When D023-ZrGa3 (I4/mmm) is calculated with r2SCAN meta-GGA, the average DOS within approximately ±0.2 eV of the Fermi level is 0.218 states/eV per atom.

We ran DFT (PBE) on ordered Ga0.5Al0.5Sb (Cm) and found that its harmonic mean of the directional hole effective masses is 0.098 m_0.